DFT results

Formula & Symmetry & System & Theory & Remark & Result \\
\hline
PtVSe2Te2 & P-3m1 & using the TaPtSe2Te2 cell parameters & r2SCAN+rVV10 & - & calculated band gap 0.0 eV \\
CuSiPS & R3m & - & MACE-MPA-0+D3(BJ) (machine-learned potential) & - & lowest optical phonon at the zone centre (negative if imaginary) 99.29 cm⁻¹ \\
Cd2Sn3O8 & C2/m & - & r2SCAN-L & - & mean electron effective mass 0.23 electron masses \\
MnMgF6 & P312 & - & AM05 & - & volume 11 Å³ per atom \\
Ni5AgIn9 & P31m & +1% biaxial strain in the (0001) plane & SOGGA & - & density of states within about 0.4 eV of the Fermi level 0.326 states/eV per atom \\
ordered NaSbSe0.5S1.5 & C2/m & - & LDA & doubtful: it includes the strain energy of another functional's geometry & formation energy -0.8 eV per atom \\
NaSbTe2 & C2/c & - & PBEsol & - & mean distance from the Te site to its 6 nearest neighbours 3.143 Å \\
ordered Na2Li2Hf0.5Zr0.5O4 & P-1 & - & HLE16 & doubtful & mean electron effective mass 1.77 electron masses \\
C4H6I2N2Zn & Cmcm & external pressure of 2 GPa & sX-LDA & - & calculated smallest direct gap 4.522 eV \\
AuIrMo & P21/m & - & r2SCAN & - & formation energy 0.0 eV per atom \\
SnPbIn2Rb2 & P4mm & - & PBEsol & - & refractive index at 589 nm 3.510; refractive index at 193 nm 0.389; extinction coefficient at 193 nm 1.349 \\
MoHfSnS6 & P3m1 & external pressure of 4 GPa & r2SCAN+rVV10 & - & change in volume -8.021 % \\
C6H14Cl4CoP2 & P21/c & - & r2SCAN+D3(BJ) & - & density 1.894 g/cm³; mean distance to the nearest neighbour 1.351 Å; lattice constant a 9.371 Å; lattice constant b 7.136 Å; lattice constant c 18.30 Å; β of the conventional cell 90.89 ° \\
Al5Ni4Pt & P4/m & - & rMGGAC & - & density of states within about 0.2 eV of the Fermi level 0.377 states/eV per atom \\
ZnMg2O3 & P-3m1 & - & MACE-MPA-0 (machine-learned potential) & - & volume 10 Å³ per atom \\
Zn4PdPtScLa & Amm2 & - & r2SCAN & - & volume 18 Å³ per atom \\
In4ZnP4Se & R3m & (0001)-plane biaxial strain: +2.4% & r2SCAN & - & calculated band gap 0.8 eV \\
CsCoC4O4 & I-4 & -1% biaxial strain in the (001) plane & PBEsol & - & volume 19 Å³ per atom \\
Rh2Ir2ZrLa3 & P4mm & - & PBEsol & - & volume 21 Å³ per atom \\
Ta2W7 & P-3m1 & - & PET-OMat-S (machine-learned potential) & - & volume 17 Å³ per atom \\
Sn2HfS2Se4 & P3m1 & - & rev-vdW-DF2 & without LO-TO splitting & highest zone-center phonon frequency 310 cm⁻¹ \\
SnZn2Pb2Se5 & R3m & - & PBEsol & - & density of states within about 0.4 eV of the Fermi level 0.139 states/eV per atom \\
rock-salt InP & Fm-3m & - & r2SCAN & - & density of states within about 0.2 eV of the Fermi level 0.506 states/eV per atom; mean Fermi velocity 7.008 10⁵ m/s \\
CsBrCl2 & P63/mmc & +1% biaxial strain in the (0001) plane & PBE0 & - & calculated band gap 4.7 eV \\